compound, symmetry, case, method, IP [eV]
trigonal HfSSe, P3m1, "two-dimensional (2D) nanosheet, 3 layers", HSE06@PBE, 6.2
tetragonal VMoO₅ (vanadyl molybdate), P4/n, "two-dimensional (2D) nanosheet, 1 layer", r²SCAN+rVV10, 6.3